formula & space group & case & functional & remark & result \\
\hline
MgTi$_2$Ga$_2$ & P4/mbm, tetragonal & (100) surface, 3.5 Å film & PBEsol & - & surface energy 1.80 J/m² \\
IrNi$_3$CuAl$_5$ & P4mm, tetragonal & (110) surface, 6.2 Å film & HSE06 & doubtful: it includes the strain energy of another functional's geometry & surface energy 1.71 J/m² \\
BaAg$_6$In$_6$ & C2/m, monoclinic & neutral Ba-on-In antisite ($\mathrm{Ba_{In}}$) (site 1 of 3), 26-atom cell, from the pure elements & PBEsol & - & formation energy 0.66 eV \\
Sc$_4$ZrNi$_5$ & P4/mmm, tetragonal & (110) surface, 8.8 Å film & r²SCAN+rVV10 & - & work function 3.61 eV \\